First-principles data

formula	symmetry	functional	remark	result	measured
Li2NbO6Ta	R3	HSE06@PBE	-	calculated band gap 5.44 eV	-
MoSe2Te2Ti	P-6m2	optB88-vdW	-	calculated band gap 0.00 eV	-
zinc blende ZnSe	-	PBE0	-	calculated band gap 2.85 eV	band gap 2.58 eV (sphalerite, at Γ)
Co6MgP4	P-6m2	SCAN	doubtful: it includes the strain energy of another functional's geometry	formation energy -0.57 eV/atom	-